When aluminium diboride (AlB₂) (space group P6/mmm) (under uniaxial strain of +2% in the [11̄00] direction) is calculated with r²SCAN+D3(BJ)-ATM, the volume is 8.5 Å³ per atom. We ran MACE-MPA-0 (machine-learned potential) on InAlB₂N₄ (space group P3m1) (remark: without LO-TO splitting) and found that its highest zone-center phonon is 1091 cm⁻¹. We ran r²SCAN on NaLaCu2I6 (space group R-3) and found that its computed band gap is 2.40 eV. We ran evGW0@r²SCAN on Ga₂Al₃NP₄ (space group R3m) and found that its computed smallest direct gap is 1.336 eV. When Rb₄KNaBi₂ (space group P6̄m2) is calculated with PET-OMAD-S (machine-learned potential), the volume is 45.0 Å³ per atom. We ran MACE-MPA-0 (machine-learned potential) on LiRhSe₂ (space group R3̄m) and found that its bulk modulus is 52 GPa. We ran r²SCAN+rVV10 on Sn₂Ge₂SeTe₃ (space group Pm) and found that its volume is 29.2 Å³ per atom. We ran GGA-PBEsol on HgInGa4Se8 (space group P-42m) and found that its elastic constant C33 is 37.54 GPa, its elastic constant C44 is 15.14 GPa, its Poisson's ratio (Hill average) is 0.347, its longitudinal speed of sound in a polycrystal is 2.829 km/s, its transverse speed of sound in a polycrystal is 1.371 km/s and its elastic Debye temperature is 155.1 K. We ran MACE-MPA-0 (machine-learned potential) on MoCo₄Al₅ (space group P4/mmm) and found that its lowest optical phonon at the zone centre (negative if imaginary) is 82.11 cm⁻¹. When Sr₃PbCu₂O₆ (space group P1) (chemically ordered, Cm) is calculated with GGA-PBEsol, the volume is 14.3 Å³ per atom. When Li2BaSiO4 (space group I-42m) is calculated with MACE-MPA-0 (machine-learned potential), the lowest optical phonon at the zone centre (negative if imaginary) is 138.9 cm⁻¹. We ran r²SCAN on Y₂NbVO₈ (space group I4̄m2) (-0.5% biaxial strain parallel to (110)) and found that its energy relative to the unstrained cell is 0.473 meV/atom and its mean in-plane stress, positive in tension is -0.934 GPa. We ran r²SCAN on Hf10PdPt (space group C2/m) (on the lattice of Ti10PdPt) and found that its bulk modulus is 259 GPa. When Sc₂FeIn (space group P4/mmm) is calculated with OFR2, the formation energy is -0.33 eV per atom. When NdCuGa₃ (space group I4mm) is calculated with HSE12, the computed band gap is 0.00 eV. We ran GGA-PBEsol on Hg₃Cd₅S₇Se (space group P3m1) and found that its volume is 25.5 Å³ per atom. When Cs₂NaMnH₆ (space group P3̄m1) (120° spin spiral) is calculated with BLYP, the computed band gap is 0.26 eV. When 9R-barium metasilicate is calculated with SevenNet-0 (machine-learned potential), the elastic constant C44 is 56.02 GPa, the Poisson's ratio (Hill average) is 0.264, the longitudinal speed of sound in a polycrystal is 6.109 km/s, the transverse speed of sound in a polycrystal is 3.460 km/s and the elastic Debye temperature is 496.8 K. When hcp argon (space group P6₃/mmc) is calculated with evGW0@PBEsol, the computed smallest direct gap is 13.82 eV. Measurements on Ar (fcc, Fm-3m) find a band gap of 14.2 eV. When Mg₆Pd₈PbAs (space group P2/m) is calculated with r²SCAN, the volume is 16.2 Å³ per atom. We ran GGA-PBEsol on SmAgTe2 (space group R-3m) and found that its density is 7.507 g/cm³, its mean distance to the nearest neighbour is 3.029 Å, its lattice constant a is 4.473 Å, its lattice constant c is 19.66 Å and its mean distance from the Ag site to its 6 nearest neighbours is 2.997 Å. We ran DFT-LDA on Fe7Sn7F34 (space group C2/m) (remark: not the ground state) and found that its largest spin moment on one atom is 4.077 μB. When Lu₄ZrSn₃O₁₄ (space group R3̄m) (constrained to the Lu₄Sn₃GeO₁₄ lattice) is calculated with r²SCAN, the computed band gap is 3.98 eV. We ran GGA-PBEsol on TaCr2CN2 (space group P3m1) and found that its volume is 9.0 Å³ per atom.